Simulation summary

We ran rev-vdW-DF2 on AlHI adsorbed on the Cu(111) surface (remark: an adsorbate has partly split) and found that its shortest bond from adsorbate Al to surface Cu is 2.42 Å, its shortest bond from adsorbate I to surface Cu is 2.74 Å, its Al-H bond length within the adsorbate is 1.59 Å and its Al-I bond length within the adsorbate is 3.17 Å.
When the reaction Co(O)H(g) + e⁻ → CoH⁺(g) + O⁻(g) + e⁻ is calculated with B2GP-PLYP-D3(BJ)//ωB97X-D3(BJ) (remark: not checked against measurements), the thermochemical threshold energy at 0 K is 10.75 eV.
We ran r²SCAN+rVV10//rev-vdW-DF2 on Au(PF3)Cl(s) (molecular crystal, space group Pnma, 4 formula units per primitive cell) (remark: the same calculation in rev-vdW-DF2 missed its lab check on differences between like compounds) and found that its static sublimation energy (no vibrations) is 98.3 kJ/mol and its sublimation enthalpy at 298 K is 93.5 kJ/mol.
We ran r²SCAN+rVV10 on CaTiO3 perovskite (1 Mg_Ti + 1 O vacancy per 8 f.u.) (lowest arrangement found, stress-free, space group P1) (remark: not checked against measurements) and found that its effective coordination number of Ti is 5.7, its largest displacement of Ti from its ideal site is 0.22 Å, its mean bond length of Mg is 1.986 Å, its shortest bond of Mg is 1.940 Å, its effective coordination number of Mg is 5 and its largest displacement of Mg from its ideal site is 0.07 Å.
When gaseous Mg(OEt)2 (name: diethoxomagnesium) is calculated with binary-encounter-Bethe (BEB) theory on Hartree-Fock orbitals with an ωB97M-V threshold (remark: not checked against measurements), the peak total electron-impact ionization cross section is 16.9 Å² and the electron energy at the peak of the ionization cross section is 78 eV.
When S at the Σ3 (111)[1-10] symmetric tilt grain boundary (coherent twin) in fcc Rh (substituting for Rh, 3.2 solute atoms per nm²) is calculated with DFT (r2SCAN), the shortest S-Rh distance is 2.31 Å, the Bader charge of the S solute is -0.34 e and the expansion normal to the boundary, relative to the clean one is 0.06 Å.
When the band of the Al-N stretch of NH2 bonded to Al (mixed with the motion of the slab's own bonds; 2 modes per cell) at the reacting site before the step N-H* + HfCl4 → N-HfCl3* + HCl on AlN(10-10), with one NH2 on each top Al and one H on each top N (0.9 nm² cell) is calculated with rev-vdW-DF2, the harmonic wavenumber (intensity-weighted mean) is 694 cm-1.
We ran hybrid DFT (HSE06) on an O vacancy near the interface of amorphous SiO2 on amorphous InGaZnO4 (3.0 Å into the amorphous SiO2 from interface 2, at a site bonded to 2 Si) (remark: one site in one model) and found that its net spin moment (charge state 0) is 0.00 μB and its shortest distance across the vacancy, Si-Si (charge state 0) is 2.50 Å.
When one Sn atom on free-standing graphene with a divacancy whose 4 rim atoms are replaced by N (where it lands, in a periodic sheet of 70 atoms) is calculated with r²SCAN+rVV10, the work function (on the atom's side) is 4.17 eV.
When an Au(111) substrate with a pseudomorphic Ru coating is calculated with RPBE (remark: the same calculation in r2SCAN+rVV10 missed its lab check on wetting), the energy per atom to add monolayer 1 from the unstrained bulk metal (negative if it wets) is 1.77 eV, the energy per atom to add monolayer 2 from the unstrained bulk metal is -0.15 eV, the energy per atom to add monolayer 3 from the unstrained bulk metal is 0.26 eV, the change in surface energy from the first monolayer, against the bulk metal is 3.71 J/m², the binding energy per atom of the first monolayer against free atoms (positive if bound) is 4.21 eV and the energy per atom to bury the first monolayer under the substrate's top layer is -0.63 eV.
We ran a collision-limit estimate on ωB97M-V//PBE0-D3(BJ) on the gas-phase reaction MoCpEt(CO)3 → MoCp(CO)3 + Et (remark: not checked against measurements) and found that its log10 of an upper bound on the high-pressure rate constant in s⁻¹ (200 °C) is 1.3, its log10 of an upper bound on the high-pressure rate constant in s⁻¹ (300 °C) is 4.6 and its log10 of an upper bound on the high-pressure rate constant in s⁻¹ (400 °C) is 6.9.
We ran LAK on r²SCAN geometries on an O atom (neighbours Ga at 1.86 Å (which has 3 O), In at 2.12 Å (5 O), In at 2.19 Å (5 O); 3.13 Å from the defect) at an O vacancy (charge 0; the missing O was bonded to 1 In, 1 Ga and 2 Zn; nearest metals Ga at 1.5 Å, In at 1.9 Å, Zn at 2.4 Å, Zn at 2.5 Å and Zn at 3.6 Å) in low-density non-crystalline InGaZnO4 (mass density 5.24 g/cm³) (remark: such values missed their lab check; a learned potential made the glass) and found that its quadrupole coupling C_Q of ¹⁷O is 5.08 MHz and its field-gradient asymmetry η is 0.37.
We ran scalar-relativistic r²SCAN on an isolated pair of neutral S and La atoms (lowest electronic state found, classical scattering by the repulsive part of the potential, by centre-of-mass energy) (remark: not checked against measurements) and found that its momentum-transfer cross section (at 100 eV) is 4.62 Å², its momentum-transfer cross section (at 300 eV) is 2.77 Å², its momentum-transfer cross section (at 1000 eV) is 1.35 Å² and its momentum-transfer cross section (at 3000 eV) is 0.656 Å².
When orthorhombic Sc3Ni2Si3 in Cmcm, #63 (r2SCAN structure, axes a < b < c) is calculated with HSE06 + Boltzmann transport with a constant mean free path (remark: the same calculation in r2SCAN missed its lab check), the apparent carrier density from the size of the mean Hall coefficient at 295 K is 1.90 ×10²² cm⁻³ and the Hall mobility at 295 K per nm of mean free path is 1.15 cm²/(V s).
When N on O's site in a stack of amorphous Al2O3 between Ru(0001) electrodes (1.4 Å from the electrode's outer plane at interface 1, at a site bonded to 2 Al + 1 Ru, 10.5×10¹³ per cm²) is calculated with DFT-PBEsol (remark: one site in one model; the defect moves or rebonds away from this site; not checked against measurements), the formation energy at the electrode's Fermi level (against N2 molecules and O2 molecules) is 2.08 eV.
When the transfer of one C atom from COH* to the Si/Ti-terminated C54-TiSi2(131) surface (axes a < b < c) to give OH* and C* is calculated with r²SCAN+rVV10//rev-vdW-DF2 (remark: not checked against measurements; the surface itself rearranges), the reaction energy (each species adsorbed separately) is -1.38 eV.
When splitting of CCHCHCCHCC* into co-products CHCHC* and CCHCC* on the (10-15) face of ruthenium is calculated with harmonic transition-state theory on RPBE//rev-vdW-DF2, the log10 of the forward rate constant in s⁻¹ (200 °C) is 0.6, the log10 of the forward rate constant in s⁻¹ (300 °C) is 2.8, the log10 of the forward rate constant in s⁻¹ (400 °C) is 4.4 and the log10 of the backward rate constant in s⁻¹ (300 °C, per site at unit coverages) is 2.0.
When the reaction WCl5 → WCl5* (between the inhibitors) at a full inhibitor layer of butanethiol (bound by BuSH → C4H9* + S* + ½ H2; 2.7 per nm²) on clean (110) surface of tungsten (1.48 nm² cell) is calculated with rev-vdW-DF2//r²SCAN+rVV10 (remark: not checked against measurements; the adsorbed precursor is ionized, so this holds only at about one per cell; the inhibitors move aside, over an unknown barrier; the top may be a constrained point on the way into the layer), the activation barrier (from the adsorbed state) is 0.31 eV.
We ran LDA on r²SCAN+rVV10 geometries on a freestanding corundum-type Al2O3 (α phase, R-3c) nanosheet with (0001) faces and a thickness of 7 cation layers (indexed on a 4.8 × 4.8 × 13.0 Å cell, 2×2 cell, bare, doped with 1 Y for Al per 78 Å² cell, dopants in the second cation layer) (remark: the same calculation in r2SCAN+rVV10 missed its lab check) and found that its segregation energy from the film's middle (negative if favorable) is -0.055 eV per Y.
We ran B2GP-PLYP-D3(BJ)//ωB97X-D3(BJ) on the gas-phase ion-pair formation e⁻ + B(allyl)Cl2 → BCl2⁻ + allyl⁺ + e⁻ (remark: not checked against measurements) and found that its thermochemical threshold energy at 0 K is 10.52 eV.
When the Si_Zn defect in B4 ZnO (charge +2, C3v symmetry, local vibrational mode: the 2nd highest of 3, mainly a stretch of O-Si) is calculated with DFT (r2SCAN) (remark: its lab check passed, but had no case like this), the isotope shift of the harmonic wavenumber (³⁰Si in place of ²⁸Si at the defect's Si) is -12.2 cm-1 and the isotope shift of the harmonic wavenumber (¹⁸O in place of ¹⁶O at an O 1.67 Å from the defect's Si) is -13.7 cm-1.
When the gas-phase dissociation IrCp(C2H4)2⁺ → IrCp(C2H4) + C2H4⁺ is calculated with ωB97M-V//ωB97X-D3(BJ) (remark: not checked against measurements), the dissociation energy at 0 K is 5.37 eV.
When the gas-phase dissociative electron attachment e⁻ + GeH3Me → GeH2Me + H⁻ is calculated with PBE0-D3(BJ)//ωB97X-D3(BJ) (remark: not checked against measurements), the thermochemical threshold energy at 0 K is 2.88 eV.
When an O atom (bonded to 4 In; 3.84 Å from the defect) at interstitial H (charge -1; as a hydroxyl; nearest metals Zn at 2.4 Å, In at 2.6 Å, In at 2.6 Å, In at 3.0 Å and In at 3.0 Å) in In-Ga-Zn oxide (amorphous, 4:2:3 metal atomic ratio) is calculated with HSE06 on r²SCAN geometries (remark: such values missed their lab check; a learned potential made the glass; it may ionize in a larger cell; metals trap two of the electrons, and in HSE06 such forms are almost never as stable as charge +1; includes a lasting rearrangement of the glass), the quadrupole coupling C_Q of ¹⁷O is 2.66 MHz.
When an isolated pair of neutral As and Au atoms (lowest electronic state found, classical scattering by the repulsive part of the potential, As striking Au at rest, by laboratory energy) is calculated with scalar-relativistic r²SCAN (remark: not checked against measurements), the nuclear stopping cross section (at 138 eV) is 264 eV Å², the nuclear stopping cross section (at 414 eV) is 523 eV Å², the nuclear stopping cross section (at 1380 eV) is 990 eV Å² and the nuclear stopping cross section (at 4141 eV) is 1640 eV Å².
We ran PBEsol ΔSCF on r²SCAN+rVV10 geometries on a Ga atom (bonded to 3 C, and to O of the surface) of intact adsorbed GaMe3 on (-111)-oriented monoclinic HfO2 after surface hydroxylation (2.3 × 10¹⁴ terminal and 2.3 × 10¹⁴ bridging OH groups/cm²) (coverage 0.76 per nm²) (remark: its lab check passed, but had no case like this; its calibration, in a metal, may not carry over) and found that its core-level Ga 2p3/2 binding energy (from the vacuum level of the adsorbate-free surface, calibrated to one measured line) is 1121.14 eV.
When SiH4 adsorbed on the clean ZrN(100) surface (coverage 0.73 per nm², intact) is calculated with r²SCAN+rVV10 (remark: the program warned about an electronic state), the net Bader charge on the adsorbate is -0.05 e and the work function change on adsorption is 0.27 eV.
We ran DFT (r2SCAN) on dissolved Si in Zr in P63/mmc (remark: this method missed its lab check on differences between solutes) and found that its equilibrium activation energy of diffusion by vacancies, from its most stable site is 3.38 eV.
We ran DFT (r2SCAN) on an H atom (of a hydroxyl; nearest O at 0.966 and 2.44 Å; its O has Ga at 1.96 Å (which has 5 O), Zn at 2.21 Å (5 O)) at interstitial H (charge -1; as a hydroxyl; nearest metals Ga at 2.4 Å, Zn at 2.6 Å, In at 2.9 Å, Zn at 3.0 Å and Zn at 3.0 Å) in In-Ga-Zn oxide (amorphous, 1:3:2 metal atomic ratio) (remark: such values missed their lab check, which had only other elements; a learned potential made the glass; metals trap two of the electrons, and in HSE06 such forms are almost never as stable as charge +1; includes a lasting rearrangement of the glass) and found that its quadrupole coupling C_Q of ²H is 0.299 MHz and its field-gradient asymmetry η is 0.08.
When a C atom (in C2H6N; bonded to 3 H and N; one of 2 alike) of the adsorbed product of the step Ti(NMe2)4 → Ti(NMe2)3* + NMe2* on pristine molybdenum (110) substrate (coverage 0.89 per nm²) is calculated with RPBE ΔSCF on r²SCAN+rVV10 geometries (remark: not checked against measurements; the product may have lower forms), the core-level C 1s binding-energy shift (relative to C bonded to 3 H and N in gaseous Ti(NMe2)4, after adding the adsorbate-free surface's work function) is -0.92 eV.
When the gas-phase reaction AlHMe2 → AlMe + CH4 is calculated with r²SCAN-D4//PBE0-D3(BJ) (remark: not checked against measurements), the reaction enthalpy at 298 K is 119.2 kJ/mol.
We ran ωB97X-D3(BJ) on the addition reaction WOF4 + H2 → WH(OH)F4 in the gas phase and found that its reaction entropy at 298 K and 1 bar is -100.7 J/(mol K) and its zero-point contribution to the reaction enthalpy is 22.7 kJ/mol.